ScBi2FeO6 in No. 146; WC; calculated energy gap 0.87 eV
MoRu in No. 166, at the lattice parameters of TaRu; PBE; calculated energy gap 0.00 eV [measured: unstrained Mo0.5Ru0.5 (alloy): band gap 0 eV (a metal, no gap)]